r2SCAN+rVV10 run on amorphous Si28B24N54C8H10 cell representing SiBCN with 8 at.% H, reaction B-C + HBr → B-Br + H-C of one molecule with one B-C bond, at one 1.65 Å bond picked as typical, with the attacked B bonded to 2 N and 1 C, and the leaving C to 3 B and 1 Si at angles of 103°, 113° and 117° to the bond, in the product (remark: the glass is a bond-switching model; the molecule splits at another bond first) finished: internuclear distance r between the attacked boron and the leaving carbon = 2.89 Å, distance between the attacked B and the Br of the molecule = 1.98 Å, distance d(Br–H) between the molecule's Br and the H being transferred = 2.80 Å, leaving C–transferred H separation = 1.09 Å